First-principles data

[r²SCAN] La3Pd4Ga4 (Immm): optical reflectivity R at 450 nm = 43 %, optical reflectivity R at 550 nm = 47 %, optical reflectivity R at 633 nm = 55 %, optical reflectivity R at 650 nm = 58 %
[r²SCAN] ordered Mg₀.₅Zn₄.₅Ag (R3̄m): optical reflectivity R at 450 nm = 74 %, optical reflectivity R at 550 nm = 70 %, optical reflectivity R at 633 nm = 70 %, optical reflectivity R at 650 nm = 71 %
[r²SCAN] Zn₄Pt₅Co (P4/mmm): optical reflectivity R at 450 nm = 54 %, optical reflectivity R at 550 nm = 58 %, optical reflectivity R at 633 nm = 61 %, optical reflectivity R at 650 nm = 61 %
[r²SCAN] Ni2TeSe (Cm): optical reflectivity R at 450 nm = 51 %, optical reflectivity R at 550 nm = 59 %, optical reflectivity R at 633 nm = 65 %, optical reflectivity R at 650 nm = 65 %
[r²SCAN] AuUSi (P6̄m2): optical reflectivity R at 450 nm = 43 %, optical reflectivity R at 550 nm = 46 %, optical reflectivity R at 633 nm = 50 %, optical reflectivity R at 650 nm = 50 %
[r²SCAN] GaPtZrMg (F4̄3m): optical reflectivity R at 450 nm = 42 %, optical reflectivity R at 550 nm = 43 %, optical reflectivity R at 633 nm = 48 %, optical reflectivity R at 650 nm = 48 %
[r2SCAN+rVV10] SnCaSe₂ (P4/mmm): optical reflectivity R at 450 nm = 47 %, optical reflectivity R at 550 nm = 49 %, optical reflectivity R at 633 nm = 47 %, optical reflectivity R at 650 nm = 47 %
[r²SCAN] AuHfSi (Cmcm): optical reflectivity R at 450 nm = 52 %, optical reflectivity R at 550 nm = 53 %, optical reflectivity R at 633 nm = 54 %, optical reflectivity R at 650 nm = 54 %
[r²SCAN] Sr2Cu3GaSn4 (P-4m2): optical reflectivity R at 450 nm = 49 %, optical reflectivity R at 550 nm = 54 %, optical reflectivity R at 633 nm = 52 %, optical reflectivity R at 650 nm = 52 %
[r²SCAN] Zn₄Ba₃Si₄ (Immm): optical reflectivity R at 450 nm = 48 %, optical reflectivity R at 550 nm = 48 %, optical reflectivity R at 633 nm = 46 %, optical reflectivity R at 650 nm = 45 %
[r²SCAN] Ga₆Au₃Sr₂ (P6̄2m): optical reflectivity R at 450 nm = 54 %, optical reflectivity R at 550 nm = 57 %, optical reflectivity R at 633 nm = 64 %, optical reflectivity R at 650 nm = 64 %
[r²SCAN] In₂Mg₃Li₃ (R3m): optical reflectivity R at 450 nm = 76 %, optical reflectivity R at 550 nm = 71 %, optical reflectivity R at 633 nm = 60 %, optical reflectivity R at 650 nm = 58 %
[r²SCAN] Au₃Pd₃Zr₂ (R32): optical reflectivity R at 450 nm = 44 %, optical reflectivity R at 550 nm = 57 %, optical reflectivity R at 633 nm = 55 %, optical reflectivity R at 650 nm = 55 %
[r²SCAN] Zn₈AgLa₃ (R3m): optical reflectivity R at 450 nm = 67 %, optical reflectivity R at 550 nm = 66 %, optical reflectivity R at 633 nm = 67 %, optical reflectivity R at 650 nm = 68 %
[r²SCAN] InPd₆Sb₂ (P6̄2m): optical reflectivity R at 450 nm = 50 %, optical reflectivity R at 550 nm = 58 %, optical reflectivity R at 633 nm = 62 %, optical reflectivity R at 650 nm = 64 %
[r²SCAN] Bi₂Au₉Sr (R3̄m): optical reflectivity R at 450 nm = 51 %, optical reflectivity R at 550 nm = 56 %, optical reflectivity R at 633 nm = 56 %, optical reflectivity R at 650 nm = 56 %
[r²SCAN] Ga₄Ir₅Ca₂ (Fmmm): optical reflectivity R at 450 nm = 47 %, optical reflectivity R at 550 nm = 52 %, optical reflectivity R at 633 nm = 59 %, optical reflectivity R at 650 nm = 60 %
[r²SCAN] GaAu₄Ge (P4/mmm): optical reflectivity R at 450 nm = 55 %, optical reflectivity R at 550 nm = 74 %, optical reflectivity R at 633 nm = 85 %, optical reflectivity R at 650 nm = 85 %
[r²SCAN] Pt₂Pd₃Y (R3̄m): optical reflectivity R at 450 nm = 40 %, optical reflectivity R at 550 nm = 50 %, optical reflectivity R at 633 nm = 59 %, optical reflectivity R at 650 nm = 60 %
[r²SCAN] Ti2PtZn (I4/mmm): optical reflectivity R at 450 nm = 49 %, optical reflectivity R at 550 nm = 47 %, optical reflectivity R at 633 nm = 55 %, optical reflectivity R at 650 nm = 56 %
[r²SCAN] NbRhGa (P-6m2): optical reflectivity R at 450 nm = 59 %, optical reflectivity R at 550 nm = 59 %, optical reflectivity R at 633 nm = 60 %, optical reflectivity R at 650 nm = 60 %
[r²SCAN] CaPdAu2Ga4 (R-3m): optical reflectivity R at 450 nm = 73 %, optical reflectivity R at 550 nm = 76 %, optical reflectivity R at 633 nm = 72 %, optical reflectivity R at 650 nm = 71 %
[r²SCAN] Au₃AgMg₂ (C2/m): optical reflectivity R at 450 nm = 66 %, optical reflectivity R at 550 nm = 70 %, optical reflectivity R at 633 nm = 76 %, optical reflectivity R at 650 nm = 76 %
[r²SCAN] AgGa (Pmmn): optical reflectivity R at 450 nm = 75 %, optical reflectivity R at 550 nm = 74 %, optical reflectivity R at 633 nm = 77 %, optical reflectivity R at 650 nm = 78 %
[r²SCAN] AgCu₂ (I4/mmm): optical reflectivity R at 450 nm = 64 %, optical reflectivity R at 550 nm = 73 %, optical reflectivity R at 633 nm = 81 %, optical reflectivity R at 650 nm = 83 %
[r2SCAN+rVV10] Ga₂AuTe₄ (P4̄2m): optical reflectivity R at 450 nm = 33 %, optical reflectivity R at 550 nm = 29 %, optical reflectivity R at 633 nm = 27 %, optical reflectivity R at 650 nm = 26 %
[r²SCAN] GaZnPd₂Sr (I4̄m2): optical reflectivity R at 450 nm = 52 %, optical reflectivity R at 550 nm = 65 %, optical reflectivity R at 633 nm = 75 %, optical reflectivity R at 650 nm = 75 %
[r²SCAN] SnRh₄Y₃ (R3̄m): optical reflectivity R at 450 nm = 38 %, optical reflectivity R at 550 nm = 40 %, optical reflectivity R at 633 nm = 43 %, optical reflectivity R at 650 nm = 45 %
[r²SCAN] gamma-brass Zn₁₁Pt₂: optical reflectivity R at 450 nm = 67 %, optical reflectivity R at 550 nm = 65 %, optical reflectivity R at 633 nm = 67 %, optical reflectivity R at 650 nm = 67 %
[r²SCAN] IrPdZnIn (F-43m): optical reflectivity R at 450 nm = 46 %, optical reflectivity R at 550 nm = 59 %, optical reflectivity R at 633 nm = 55 %, optical reflectivity R at 650 nm = 55 %
[r²SCAN] Mg₃Si₂ (P4/mbm): optical reflectivity R at 450 nm = 53 %, optical reflectivity R at 550 nm = 53 %, optical reflectivity R at 633 nm = 52 %, optical reflectivity R at 650 nm = 55 %
[r²SCAN] CaRhSn (Pnma): optical reflectivity R at 450 nm = 45 %, optical reflectivity R at 550 nm = 50 %, optical reflectivity R at 633 nm = 60 %, optical reflectivity R at 650 nm = 61 %